Calculated properties

Crystal; System; Theory; Remark; Highest occupied electronic level measured from that of the polar Pca2_1 film, with energies lined up at the anions [eV]; ΔE_CBM vs polar Pca21 film (anion alignment) [eV]
ZrO2 with the monoclinic P21/c structure and 12.5% cationic substitution by Ce; +2% biaxial strain relative to the polar phase's (001) plane, lowest-energy orientation for this phase, one Zr28Ce4O64 SQS cell; HSE06 on r2SCAN+rVV10 geometries; not checked against measurements; -0.01; 0.20
Ba-doped polar orthorhombic Hf0.5Zr0.5O2 (Pca2₁) with Ba on 6.25% of cation sites and charge-compensating vacancies on 3.12% of O sites; +2% biaxial strain relative to the polar phase's (001) plane, lowest-energy orientation for this phase, one Hf15Zr15Ba2O62 SQS cell; HSE06 on r2SCAN+rVV10 geometries; not checked against measurements; -0.04; 0.10
antipolar orthorhombic (Pbca) Hf0.5Zr0.5O2 with Mg on 6.25% of the cation sites and compensating vacancies on 3.12% of the O sites; clamped to the polar phase's (111) plane at +2% biaxial strain, in its own lowest orientation, one quasi-random Hf15Zr15Mg2O62 cell; HSE06 on r2SCAN+rVV10 geometries; not checked against measurements; -0.03; -0.23
Sr-doped polar orthorhombic ZrO2 (Pca2₁) with Sr on 6.25% of cation sites and charge-compensating vacancies on 3.12% of O sites; -2% biaxial strain relative to the polar phase's (111) plane, lowest-energy orientation for this phase, one Zr30Sr2O62 SQS cell; HSE06 on r2SCAN+rVV10 geometries; not checked against measurements; 0.00; 0.00
antipolar Pbca-ZrO2 with 6.25% of the host cations replaced by lanthanum and 1.56% of the oxygen sites left vacant to compensate; 0% biaxial strain relative to the polar phase's (111) plane, lowest-energy orientation for this phase, one Zr30La2O63 SQS cell; HSE06 on r2SCAN+rVV10 geometries; not checked against measurements; -0.06; 0.07
Y-doped polar orthorhombic HfO2 (Pca2₁) with Y on 12.5% of cation sites and charge-compensating vacancies on 3.12% of O sites; +2% biaxial strain relative to the polar phase's (001) plane, lowest-energy orientation for this phase, one Hf28Y4O62 SQS cell; HSE06 on r2SCAN+rVV10 geometries; not checked against measurements; -0.02; 0.03
Ce-doped t-HfO2 (P42/nmc, 12.5% Ce on cation sites); 0% biaxial strain relative to the polar phase's (111) plane, lowest-energy orientation for this phase, one Hf28Ce4O64 SQS cell; HSE06 on r2SCAN+rVV10 geometries; "not checked against measurements; the tetragonal cell is distorted, and is tetragonal only on average"; -0.04; -0.10